Calculated properties

1. LiOsO₂F₂ (P4̄2₁m, No. 113): DFT-r2SCAN magnetic moment per atom 0.00 Bohr magnetons per atom
2. TiCrCo₂ (Fm3̄m, No. 225): DFT-PBE magnetic moment per atom 1.02 Bohr magnetons per atom